Calculations on neutral antisite tin on the silver sublattice (SnAg) in orthorhombic Ag1 Sn5 in Fmmm, no. 69 (24-atom cell) with HSE06 hybrid DFT yield a density of states within about 0.4 eV of the Fermi energy of 0.407 states/eV per atom.

With HSE06 hybrid DFT, we obtain for niobium substituting for hafnium (NbHf) in tetragonal Al1 Hf1 In1 Ti1 in P4mm, no. 99 (1 in 8) a density of states within about 0.4 eV of the Fermi energy of 0.502 states/eV per atom.

With DFT (PBEsol), we obtain for Zn substituting for Ag (next to 4 Ag and 8 Al) in Ag3Al5 in P-4m2 (1 in 12) an energy of substitution of 0.17 eV.

With r2SCAN meta-GGA, we obtain for a (10$\bar{1}$0) slab of trigonal B1 Hf4 In2 N1 in P$\bar{3}$m1, no. 164 (11.5 Å film) an average nearest-neighbor distance ⟨d$_{NN}$⟩ of 2.445 Å, a distance between the top and bottom atomic planes of the slab of 10.46 Å and a smallest interatomic separation of 2.151 Å.

Calculations on a (010) slab of monoclinic As1 Ir1 Te1 in P2$_{1}$/c, no. 14 (12.3 Å film) with DFT (PBEsol) yield a surface energy σ of 1.37 J m-2.

Calculations on a (110) slab of orthorhombic N2 Ta1 W1 in Cmc2$_{1}$, no. 36 (4.1 Å film) with BEEF-vdW yield a density of states within about 0.2 eV of the Fermi energy of 0.623 states/eV per atom.

With r2SCAN meta-GGA, we obtain for mercury substituting for indium (HgIn) in orthorhombic In1 Pd3 in Pmmn, no. 59 (1 in 8) an energy of substitution of 1.25 eV.

Calculations on a (001) film of Ba3Au2Ge4 (about 9 Å thick (on the ordered crystal's own axes), with La for the outermost Ba) with DFT (PBEsol) yield a density of states within about 0.2 eV of the Fermi energy of 0.805 states/eV per atom.